- H-terminated Si(110) (one H per surface Si) after addition of 1.6 HF per nm², recoil ejection of SiHF2 from the surface, whole SiHF2 group kicked along the outward surface normal, 1 Si–Si bond to the surface, group's Si atom 0.91 Å below the topmost atom, 1.25 nm² cell, 0 K: r2SCAN length of its Si-Si bond to the surface (before the kick) 2.35 Å, d(Si-H) within the group, prior to the kick 1.47 Å, mean r(Si-F) in the group before the kick 1.60 Å, initial net Bader charge of the group -0.22 e